Simulation summary

With r²SCAN+rVV10, we obtain for hexagonal SrBeSi (P6$_3$/mmc, #194) a calculated bandgap energy of 0.00 eV.
Calculations on orthorhombic Li$_2$TaNbO$_4$ (Pmma, #51) with HSE06 yield a calculated bandgap energy of 2.51 eV.
With r²SCAN, we obtain for Ni3BeZn2 (P-3m1) a calculated bandgap energy of 0.00 eV.
With HSE06, we obtain for monoclinic Pt$_2$SnO$_6$ (C2/m, #12) a calculated bandgap energy of 2.29 eV.
With HSE06, we obtain for orthorhombic Be$_2$Al$_2$O$_5$ (C222$_1$, #20) a calculated bandgap energy of 8.01 eV.
Calculations on monoclinic ZrSe$_2$S (P2$_1$/m, #11) with HSE06 yield a calculated bandgap energy of 0.94 eV.
With HSE06, we obtain for orthorhombic Ag$_3$Al$_5$Se$_9$ (Pna2$_1$, #33) a calculated bandgap energy of 2.42 eV.
With r²SCAN, we obtain for rhombohedral MgHf$_3$C$_2$N$_2$ (R-3m, #166) a calculated bandgap energy of 0.00 eV.